DFT results

HSE06 gives the beryllium zinc telluride BeZnTe2 (Pmn21, no. 31) a calculated band gap of 2.68 eV.
PET-OMAD-S (machine-learned potential) predicts that AgCuPS4 (I-4) (-3% biaxial strain in the (001) plane) has a lowest optical-branch frequency at the BZ center (negative for an imaginary mode) of 60.73 cm⁻¹.
WC predicts that the yttrium indium sulfide YInS2 (R-3m, no. 166) has an elastic stiffness coefficient c13 of 34.46 GPa, an elastic stiffness coefficient c33 of 100.5 GPa, an elastic stiffness coefficient c44 of 30.64 GPa, a Poisson's ratio (Voigt–Reuss–Hill average) of 0.261, an aggregate compressional wave velocity VP of 4.482 km s⁻¹ and a polycrystalline transverse sound velocity of 2.549 km s⁻¹.
HSE06 predicts that LaSc2NO2 (P-3m1) (remark: without LO-TO splitting) has an ω_max(Γ) of 575 cm⁻¹.
SCAN predicts that Fr4ZnAsP (R3m) has an average electron effective mass of 0.22 m₀.
r2SCAN predicts that the chromium nitride Cr3N2 (R-3m, no. 166) (-2.4% uniaxial strain along [1-100], other dimensions held) has a lowest optical-branch frequency at the BZ center (negative for an imaginary mode) of 168.3 cm⁻¹.
r2SCAN gives HfZrMoRh (F-43m) an E_form of -0.49 eV/atom.
PBEsol predicts that the rubidium tin aluminum fluoride RbSnAlF6 (P1, no. 1) (on the lattice of CsSnAlF6) (remark: without LO-TO splitting) has an ω_max(Γ) of 595 cm⁻¹.